Computed values

- stannite-type CZSiS, Al-on-Si substitution, at the allowed chemical potentials that minimize its formation energy: r2SCAN with HSE06 band edges formation energy in the 0 charge state with the Fermi level at the valence band maximum 1.04 eV, formation energy in the -1 charge state with the Fermi level at the valence band maximum 1.19 eV